[r²SCAN+rVV10] yttrium and hydrogen co-doped monoclinic HfO2 (P21/c) with cation-site and anion-site dopant fractions of 3.12% and 1.56% respectively, fully relaxed Hf31YO63H supercell, one special quasi-random structure: CN_eff(H) = 2.9, d_mean(H), bond length = 2.114 Å
[r²SCAN+rVV10] tetragonal (P42/nmc) ZrO2:Y,H with Y at a cation-site fraction of 3.12% and H at an anion-site fraction of 1.56%, fully relaxed Zr31YO63H supercell, one special quasi-random structure: CN_eff(H) = 3.0, d_mean(H), bond length = 2.182 Å
[r²SCAN+rVV10] antipolar orthorhombic (Pbca) HfO2 with N on 3.12% of the anion sites and H on 3.12% of the anion sites, stress-free, Hf32O60N2H2 cell: CN_eff(H) = 2.9, d_mean(H), bond length = 2.191 Å